Simulation summary

Formula	System	Theory	Remark	Surface energy [J/m²]
(011) surface of antipolar orthorhombic (Pbca) HfO2	long axis a, bare, lowest termination found	r²SCAN+rVV10	not checked against measurements	2.19